hydroxylated (-111) surface of monoclinic ZrO<sub>2</sub>, with 4.5 bridging OH groups per nm², reaction [C4H8O]H* + Hf(NMe2)4 → [C4H8O]Hf(NMe2)3* + HNMe2 (Hf(NMe2)4 = tetrakis(dimethylamido)hafnium) at a full inhibitor layer of butanal (bound by butanal + H* → C4H9O*; 3.0 per nm²), less one molecule per cell,, 1.33 nm² surface unit cell by ωB97M-V//r²SCAN+rVV10 (remark: not checked against measurements) -> reaction energy (from the separated reactants to the adsorbed products) -1.82 eV
3-atom Sn cluster supported on α-cristobalite SiO<sub>2</sub>(101) with a single-silanol density of 4.9 nm⁻², adsorbed without reacting with the surface by rev-vdW-DF2 (remark: the same calculation in r2SCAN+rVV10 missed its lab check; may include a change of the surface itself; the flat form isn't level) -> energy of the heaped or upright form less the flat-lying form 0.07 eV